{"formula": "La2Fe2I", "sg": "P63/mmc, no. 194", "xc": "r²SCAN+rVV10", "shear modulus of elasticity [GPa]": 27.7, "elastic modulus (E) [GPa]": 70.2, "transverse contraction ratio": 0.27, "crystal density [g/cm³]": 6.44, "inverse volume compressibility [GPa]": 49.9, "universal anisotropy": 0.07}
{"formula": "La2Mg2Zn15", "sg": "R-3m, no. 166", "xc": "r2SCAN meta-GGA", "shear modulus of elasticity [GPa]": 54.7, "elastic modulus (E) [GPa]": 133, "transverse contraction ratio": 0.22, "crystal density [g/cm³]": 6.77, "inverse volume compressibility [GPa]": 79.5, "universal anisotropy": 0.04}